r²SCAN predicts that the (211) face of TbVB<sub>4</sub> (Pbam) (terminated by TbVB<sub>4</sub> over TbVB<sub>4</sub>) has a mean of the two principal surface stresses (tension positive) of 1.9 N/m.
r²SCAN predicts that the (100) face of Sc<sub>3</sub>SnC (Pm-3m) (terminated by Sc<sub>2</sub>C over ScSn) has an E<sub>vac</sub> − E<sub>F</sub> of 3.5 eV.
r²SCAN predicts that a substitutionally disordered alloy of Ta<sub>2.625</sub>Ru<sub>0.375</sub>N<sub>5</sub> (Cmcm) has an alloy mixing energy E<sub>mix</sub> of 62.0 meV/atom, a regular solution parameter Ω of 1.512 eV per shared site, a net magnetic spin moment μ<sub>spin</sub> of 0.05 μB per atom, a crystallographic density D<sub>x</sub> of 9.53 g/cm³ and a relative volume of mixing ΔV<sub>mix</sub>/V<sub>Vegard</sub> of 0.3 %.
r2SCAN+rVV10 with HSE06 band edges gives Li on Ca's site in CaAgBi (P63mc) (in the growth that favours it most) a defect formation energy of the 0 charge state for E<sub>F</sub> at the valence band edge of -0.04 eV and a defect formation energy of the -1 charge state for E<sub>F</sub> at the valence band edge of -0.04 eV.
r2SCAN with HSE06 band edges predicts that substitutional N on the O site in Sr<sub>5</sub>Ga<sub>6</sub>O<sub>14</sub> (P2<sub>1</sub>/c) (Wyckoff site 4e at 0.34, 0.24, 0.64, growth conditions giving the lowest defect formation energy) has a defect formation enthalpy with the Fermi energy at midgap of 2.11 eV.
r2SCAN with HSE06 band edges predicts that substitutional Te on the Bi site in Hf<sub>2</sub>RuPdBi<sub>2</sub> (I-42d) (remark: further charges may be stable) has a donor level (0/1+) above E<sub>v</sub> of 0.55 eV and a donor level (0/1+) below E<sub>c</sub> of 0.00 eV.
r²SCAN predicts that the (001) face of AgBi<sub>3</sub>O<sub>2</sub>(PO<sub>4</sub>)<sub>2</sub> (P1) (terminated by Ag over O, from the bulk band edges) has a CBM depth below vacuum of 2.7 eV.
r²SCAN predicts that Ge on Al's site next to Ti on Al's site in α-Al2O3 (R-3c) has a lowest energy found at a separation of 3.85 Å relative to the nearest-neighbor pair (charge state +2) of -0.01 eV.